amorphous SiO2 with 4.1 OH per nm², C atom (bonded to 3 H and Al) of intact adsorbed AlMeCl2, coverage 0.69 per nm² / PBEsol ΔSCF on r2SCAN+rVV10 geometries (remark: its lab check passed, but had no case like this; one small patch, and a learned potential made the glass; the surface is metastable, as it has a lower form) / C 1s binding energy (referenced to the vacuum level of the adsorbate-free surface, calibrated to one measured line) 289.13 eV
bare Ir(111) surface, C atom (bonded to H, N and C, and to Ir of the surface; one of 2 alike) of intact adsorbed pyridine, adsorption density 0.98 nm⁻² / RPBE ΔSCF on r2SCAN+rVV10 geometries (remark: its lab check passed, but had no case like this) / binding energy of the C 1s photoemission line (zero at the Fermi level, calibrated using one measured line) 284.86 eV
bare monoclinic HfO2(001), C atom (in C5H7O2; bonded to O and 2 C; one of 2 alike) of reacted acetylacetone (enol) (split into C5H7O2 (on Hf) and H (on O)), coverage 0.95 per nm² / r2SCAN ΔSCF on r2SCAN+rVV10 geometries (remark: its lab check passed, but had no case like this; the surface is metastable, as it has a lower form; other products may be lower; less sure, as electrons probably drifted into a level that the hole pulls down) / C 1s binding energy (referenced to the vacuum level of the adsorbate-free surface, calibrated to one measured line) 293.13 eV
bare Ru(0001) surface, C atom (in C12H13Ru; bonded to H and 2 C, and to 2 Ru of the surface; one of 2 alike) of reacted (benzene)(1,3-cyclohexadiene)ruthenium (split into C12H13Ru (on Ru) and H (on Ru)), adsorption density 0.99 nm⁻² / r2SCAN ΔSCF on r2SCAN+rVV10 geometries (remark: its lab check passed, but had no case like this; other products may be lower) / binding energy of the C 1s photoemission line (zero at the Fermi level, calibrated using one measured line) 284.69 eV
bare Mo(110) surface, C atom (in CO; bonded to O, and to 3 Mo of the surface) of reacted tricarbonyl(2,3-dimethylbutadiene)ruthenium (split into C8H10O2Ru (on Mo) and CO (on Mo)), adsorption density 0.89 nm⁻² / PBEsol ΔSCF on r2SCAN+rVV10 geometries (remark: its lab check passed, but had no case like this; other products may be lower) / binding energy of the C 1s photoemission line (zero at the Fermi level, calibrated using one measured line) 285.04 eV
Al2O3(0001) (α phase, clean surface), C atom (bonded to 3 H and N; one of 6 alike) of intact adsorbed SiH(NMe2)3, adsorption density 0.73 nm⁻² / r2SCAN ΔSCF on r2SCAN+rVV10 geometries (remark: its lab check passed, but had no case like this) / C 1s binding energy (referenced to the vacuum level of the adsorbate-free surface, calibrated to one measured line) 291.49 eV
bare Si(100), with buckled dimers (p(2×2)), C atom (bonded to 3 H and N) of intact adsorbed MeNH2, coverage 0.85 per nm² / PBEsol ΔSCF on r2SCAN+rVV10 geometries / C 1s binding energy (referenced to the vacuum level of the adsorbate-free surface, calibrated to one measured line) 291.55 eV
bare W(110) surface, C atom (in C2H5; bonded to 3 H and C, and to W of the surface) of reacted ZnEt2 (split into C2H5Zn (on W) and C2H5 (on W)), adsorption density 0.88 nm⁻² / PBEsol ΔSCF on r2SCAN+rVV10 geometries (remark: its lab check passed, but had no case like this; other products may be lower) / binding energy of the C 1s photoemission line (zero at the Fermi level, calibrated using one measured line) 284.97 eV